Within r2SCAN with a full core hole, an O atom (neighbours Ga at 1.85 Å (which has 4 O), In at 2.11 Å (5 O), In at 2.13 Å (5 O); 2.42 Å from the defect) at an O vacancy (charge +2; the missing O was bonded to 1 In, 1 Ga and 2 Zn; nearest metals Ga at 2.2 Å, In at 2.4 Å, Zn at 2.7 Å, Zn at 2.9 Å and Ga at 3.3 Å) in amorphous InGaZnO4 (cooled at 270 K/ps) (remark: such values missed their lab check; a learned potential made the glass) is found to have an O K-edge NEXAFS onset shift referenced to the same atom without the defect of 0.35 eV and a centre-of-gravity shift of the O K-edge absorption spectrum with respect to the same atom in the defect-free cell of -0.58 eV.
Interstitial O at the C core of the Lomer edge dislocation in SiC in F-43m (Burgers vector 1/2⟨110⟩, line along ⟨110⟩, glide plane (001), core structure: 5/7 ring, one defect per 12.3 Å of line) was studied in DFT-r2SCAN (remark: this method missed its lab check in Si; the crystal between the cell's cores is strongly sheared), where its segregation energy to the dislocation with E_F at VBM + 0.34 eV, sign chosen so that positive means attraction equals 4.26 eV and its segregation energy to the dislocation with E_F at VBM + 1.66 eV, sign chosen so that positive means attraction equals 4.26 eV.
SiH₃CH₃(ads) → SiH₂CH₃(ads) + H(ads) on CoSi₂(111) (Si termination, Co precoverage 5.4 nm⁻²) (A = 1.12 nm²) was studied in RPBE//rev-vdW-DF2 (remark: not checked against measurements; an adsorbed state may be short-lived; it may split as it lands), where its ΔE_r (each adsorbed species calculated separately) equals -0.62 eV.
A platinum dopant on a gallium site in ZB gallium arsenide (charge +1, spin 1, about Cs symmetry, nucleus: As with 1 Pt at 2.43 Å and 3 Ga at 2.46 to 2.50 Å, 2.43 Å from the atom with the most spin, mean of 2 alike) was studied in r2SCAN on HSE06 geometries (remark: the ground state is unsure; sensitive to the k-mesh; the isotropic part lacks core polarization; in a test radical the isotropic part was over 25% off the all-electron value), where its A_iso(⁷⁵As) equals 52.1 MHz and its axial hyperfine interaction parameter b for ⁷⁵As (where A∥ = a + 2b) equals 26.2 MHz.
Within PBEsol on HSE06 geometries, W on Hf's site next to a vacancy of O in monoclinic HfO2 in P21/c (charge +2, spin 1, on the O site with 3 Hf at a mean 2.08 Å, about C1 symmetry, nucleus: Hf with 7 O at 2.04 to 2.35 Å, 3.48 Å from the atom with the most spin) (remark: hardly checked against measurements for such a metal; the isotropic part lacks core polarization) is found to have a ¹⁷⁷Hf Fermi contact hyperfine interaction of 14.9 MHz and a ¹⁷⁷Hf anisotropic hyperfine parameter b (A∥ = a + 2b) of 0.64 MHz.
Within HSE06 on r2SCAN geometries, a Zn atom (bonded to 4 O at 1.94 to 2.06 Å) in amorphous In-Ga-Zn-O (In:Ga:Zn = 1:2:1) (quenched structure 7, no defects) (remark: such values missed their lab check; a learned potential made the glass) is found to have a C_Q(⁶⁷Zn) of 17.9 MHz.
Within DFT-r2SCAN, an extra Co atom in amorphous SiOₓ with x = 1.5 (charge 0, mean over cells' lowest sites) (remark: the glass is a bond-switching model) is found to have a total magnetic moment of 1 Bohr magnetons.
The band of the Si-O stretch of O bonded to Al and Si (mixed with the Al-O stretch of O bonded to Al and Si; one mode per cell) at the reacting site before the step Al-O-H* + HfCl4 → Al-O-HfCl3* + HCl (earlier: AlMe3 monomer binds at O-H and loses Me as CH4, then H2O replaces the grafted group's Me with OH, releasing CH4 (twice)) on α-cristobalite SiO2(101) with 4.9 single silanols per nm² (1.6 nm² cell) was studied in r2SCAN+rVV10 (remark: not checked against measurements), where its absolute IR intensity A per cell (E-field perpendicular to the surface) equals 61 km/mol.
Within HSE06 + a hydrogenic model with r2SCAN's band mass, a vanadium dopant on a molybdenum site in rhombohedral molybdenum disulfide (remark: less sure for a partly filled d or f shell; this method missed its lab check) is found to have a transition level ε(0/−) measured from the VBM of 0.08 eV and a transition level ε(0/−) measured down from the CBM of 1.21 eV.
the dissociation of adsorbed RhF into adsorbed Rh and F on Rh(111) with 11.9 preadsorbed Zn atoms per nm² (A = 1.01 nm²) was studied in harmonic transition-state theory on r2SCAN+rVV10//rev-vdW-DF2 (remark: the same calculation in rev-vdW-DF2 missed its lab check on clean surfaces' barriers; the slab's lower magnetic state isn't used), where its log10 of the forward rate constant in s⁻¹ at 200 °C equals 11.0, its log10 of the forward rate constant in s⁻¹ at 300 °C equals 11.3 and its log10 of the forward rate constant in s⁻¹ at 400 °C equals 11.4.
Within DFT-r2SCAN, a Zn atom (bonded to 4 O; 3.37 Å from the defect) at an O vacancy with one H 2.6 Å away (charge -1; as H on metal; the missing O was bonded to 2 In and 2 Zn; the metals nearest to the vacant site are In at 1.6 Å, In at 1.9 Å, Zn at 2.6 Å, Zn at 2.7 Å and Zn at 2.9 Å) in amorphous In-Ga-Zn oxide (In:Ga:Zn = 5:1:6) (remark: such values missed their lab check; a learned potential made the glass; it may ionize in a larger cell; metals trap two of the electrons, and in HSE06 such forms are almost never as stable as charge +1) is found to have a C_Q(⁶⁷Zn) of 18.7 MHz and a η (EFG) of 0.84.
An In atom (neighbours O at 2.11, 2.12, 2.14 and 2.36 Å; H at 1.78 Å; nearest metal Ga at 3.04 Å; 1.78 Å from the defect) at interstitial H (charge -1; as H on metal; nearest metals In at 1.8 Å, In at 2.0 Å, Ga at 2.4 Å, Ga at 3.3 Å and Ga at 3.6 Å) in In-Ga-O in the amorphous phase (In:Ga at. ratio 2:1) was studied in HSE06 on r2SCAN geometries (remark: such values missed their lab check, which had only other elements; a learned potential made the glass; usually not the lowest form at this charge), where its quadrupole coupling constant C_Q of ¹¹⁵In equals -220 MHz and its η (EFG) equals 0.63.